Calculated properties

Calculations on GaTaMoO6 (No. 102) with DFT (r2SCAN) yield a calculated density of 7.52 g cm⁻³, an energy above the convex hull of competing phases of 109 meV per atom and a cohesive energy E_c of 6.10 eV/atom.
Calculations on CuNi6O12 (No. 44) with DFT (r2SCAN) yield a net magnetization of 0.05 μB per atom.
With DFT (r2SCAN), we obtain for ordered Sn0.5Ge0.5 (No. 166) a net magnetization of 0.00 μB per atom.
With r2SCAN+U, we obtain for Mg11NiO12 (No. 123) a phonon mean free path at 50% cumulative lattice thermal conductivity at 300 K (BTE, r2SCAN+U) of 177.5 nm and a relative weight of four-phonon processes in the scattering of heat-conducting phonons at 300 K (r2SCAN+U Boltzmann transport) of 5.2 %.
Calculations on Li3BO (No. 166) (spin-orbit: if heavy) with DFT (r2SCAN) yield an α²F-weighted log-average phonon energy from r2SCAN, including any correction for SOC of 56.9 meV, a clean-limit λ_L (r2SCAN, SOC-corrected where applicable) of 99 nm, a clean-limit coherence length (r2SCAN, with any SOC correction) of 66 nm, a relative width of the superconducting gap distribution on the Fermi surface in r2SCAN, with any spin-orbit coupling correction of 171 % and a λ_ep⟨(ħω)²⟩ in r²SCAN, including any correction for spin–orbit coupling of 2215 meV².
Calculations on Sr4Ti4O11 (Amm2) with DFT (r2SCAN) yield a calculated density of 4.97 g cm⁻³, an energy above the convex hull of competing phases of 35 meV per atom, a cohesive energy E_c of 6.33 eV/atom and a N(E_F) of 0.22 per eV per atom.
Calculations on Sn2GeTe3 (No. 62) with DFT (r2SCAN) yield a calculated density of 5.91 g cm⁻³, an energy above the convex hull of competing phases of 31 meV per atom and a cohesive energy E_c of 3.04 eV/atom.
With DFT (r2SCAN), we obtain for the Ti2ReC3 (10-14) surface (No. 194) a surface energy γ of 2.48 J m⁻².